DFT results

At the r²SCAN level, Pt on a lattice site (Pt_C) in C (Fd-3m, No. 227) (total magnetic moment 3 μB for q = -1 and 2 μB for q = -2) (remark: one charge would lose its carrier to a band) shows a ΔQ (-1/-2) of 1.39 amu^½ Å and a maximum atomic displacement between charge states -1 and -2 of 0.09 Å.